DFT results

| formula | system | method | remark | result |
|---|---|---|---|---|
| F/Si(100)-(2×1) (1 ML, one F per dimer atom) | C atom (in CH3; bonded to 3 H, and to Si of the surface) of reacted InMe3 (split into C2H6FIn (with F from the slab, with no bond to the surface) and CH3 (on Si)), surface coverage 0.85 nm⁻² | PBEsol ΔSCF on r2SCAN+rVV10 geometries | its lab check passed, but had no case like this; other products may be lower | carbon 1s ionisation energy referred to the adsorbate-free surface's vacuum level after calibration against a single measured line 290.07 eV |
| amorphous SiO2 with 4.1 Si-CH3 per nm² | C atom (in a molecule with no bond to the surface; bonded to H and 2 C; one of 5 alike) of intact adsorbed PhSH, coverage 0.69 per nm² | PBEsol ΔSCF on r2SCAN+rVV10 geometries | its lab check passed, but had no case like this; one small patch, and a learned potential made the glass | carbon 1s ionisation energy referred to the adsorbate-free surface's vacuum level after calibration against a single measured line 289.18 eV |
| bare, unpassivated (-111) surface of the monoclinic polymorph of HfO$_2$ | C atom (in C2H6N; bonded to 3 H and N; C-N 1.46 Å) of reacted SiMe2(NMe2)2 (split into C4H12NSi (on Hf and O) and C2H6N (on Hf)), surface coverage 0.76 nm⁻² | HSE06 ΔSCF on r2SCAN+rVV10 geometries | its lab check passed, but had no case like this; other products may be lower | carbon 1s ionisation energy referred to the adsorbate-free surface's vacuum level after calibration against a single measured line 290.22 eV |
| bare (0001)-oriented ruthenium surface | C atom (bonded to 2 F and C, and to Ru of the surface; C-F 1.35 to 1.36 Å, C-C 1.44 Å, C-surface Ru 2.07 Å) of intact adsorbed hexafluorobutadiene, surface coverage 0.99 nm⁻² | PBEsol ΔSCF on r2SCAN+rVV10 geometries | its lab check passed, but had no case like this | Fermi-referenced C 1s XPS binding energy calibrated to a single measured peak 287.84 eV |
| 0.5 ML O(3-fold hollow)/Mo(110)-(2×1) | C atom (bonded to H, O and C, and to Mo of the surface) of intact adsorbed benzaldehyde, surface coverage 0.89 nm⁻² | r2SCAN ΔSCF on r2SCAN+rVV10 geometries | its lab check passed, but had no case like this | Fermi-referenced C 1s XPS binding energy calibrated to a single measured peak 284.20 eV |